crystal  symmetry  method  E_f (5 nm NP, from slabs relaxed by MLIP, not DFT) [eV atom⁻¹]
Cs2K2MgIn2As4  Pccm  r2SCAN, with faces that a learned potential relaxed and DFT didn't  -0.588
Fe5Sn2B  I4/mcm  r2SCAN, with faces that a learned potential relaxed and DFT didn't  0.324